First-principles data

Calculations on monoclinic Ga2AgCuV4 in Pm, No. 6 with DFT (LDA) (remark: doubtful: it includes the strain energy of another functional's geometry) yield an alloy formation enthalpy from the P21/m parent compounds V2CuGa and V2AgGa of 12.09 meV/atom.